Formula & Method & Remark & E_f(Ta_i) [eV] \\
\hline
Ta self-diffusion along the Σ7 (321)[-111] symmetric tilt grain boundary in bcc Ta & GGA-PBEsol & the same calculation in r2SCAN missed its lab check; metastable, as the host can rebuild around the defect & 1.61 \\